When C on O's site next to Sr on Zr's site in monoclinic ZrO2 (space group P21/c) (charge +1, spin 1/2, on the O site with 3 Zr at a mean 2.09 Å, about C1 symmetry, nucleus: Zr with 7 O at 2.02 to 2.42 Å and 1 C at 2.77 Å, 2.77 Å from the atom with the most spin) is calculated with HSE06 (remark: this charge is never the stable one), the e²qQ/h (⁹¹Zr) is -37.8 MHz, the EFG asymmetry parameter η is 0.71, the Voronoi spin population of the atom is 0.032 electrons, the PAW-sphere s spin population of the atom is 0.001 electrons, the atomic d spin population ρ$_{d}$ (PAW sphere) is 0.020 electrons and the f-orbital spin population in the atom's PAW sphere is 0.001 electrons.